First-principles data

## fluorite-type AuIn2
DFT (PBEsol) results
average DOS within approximately ±0.2 eV of the Fermi level: 0.342 states/eV per atom
avg. Fermi velocity v_F: 11.59 10⁵ m/s
unscreened plasma energy averaged over polarisation directions: 7.394 eV
ρ × λ (directional average): 11.11 10⁻¹⁶ Ω m²

## fluorite cadmium(II) fluoride, under 2.5 GPa
DFT (LDA) results
hole eff. mass (directional harmonic avg.): 2.833 m_e

## antifluorite Li2Te [Fm-3m]
DFT (PBEsol) results
modulus of rigidity (Hill average): 18.82 GPa
E_VRH: 45.91 GPa
elastic modulus C11: 48.18 GPa
elastic modulus C12: 16.81 GPa
elastic modulus C44: 21.27 GPa
Voigt-Reuss-Hill Poisson ratio ν_VRH: 0.219

## In2PAs [R-3m]
DFT (LDA) results
average DOS within approximately ±0.2 eV of the Fermi level: 0.532 states/eV per atom
avg. Fermi velocity v_F: 7.380 10⁵ m/s

## rhombohedral ZrVC2 [R3m], in the unit cell of ZrSiC2
DFT (r2SCAN) results
nearest-neighbor distance averaged over all atoms: 1.976 Å
average distance from the V site to its 4 nearest neighbors: 1.961 Å

## tetragonal In2Ni [I4/mcm], in the unit cell of Zr2Ni
DFT (PBEsol) results
remark: doubtful
average DOS within approximately ±0.2 eV of the Fermi level: 0.445 states/eV per atom

## cubic cesium hexafluoronickelate(IV) [Fm-3m]
PET-MAD-S 1.6+D3(BJ) (machine-learned potential) results
volume: 19.0 Å^3/atom

## tetragonal ordered Cd0.75Hg0.25S [P-4m2]
DFT (PBEsol) results
Debye temperature Θ_D from the average sound velocity: 201.9 K